Q: What does r2SCAN ΔSCF with a full core hole give for the oxygen-bridged silicon dimer with NC– (left) and –OH (right) terminations at a strain of −1%?
A: The N 1s binding energy shift is -0.88 eV, the Si 2p CLS (left atom) is 1.56 eV and the shift in 2p binding energy of the Si atom on the right is 1.37 eV.

Q: What does VASP (PBE, half hole) give for the HS–Si–NH–Si–Br dimer under +0.5% strain?
A: The N 1s binding energy shift is -1.33 eV and the shift in 2p binding energy of the Si atom on the right is 1.06 eV.